When the (110) facet of WRh4Pt4 (I4/mmm) (slab thickness = 11.5 Å) is calculated with DFT (LDA), the work function φ is 5.21 eV.